Computed values

compound  symmetry  system  functional  formation enthalpy [eV/atom]
Cd₂SSe  Cm, #8  ordering with Cm symmetry, 44% of pairs unlike  PET-OMAD-S (machine-learned potential)  -0.59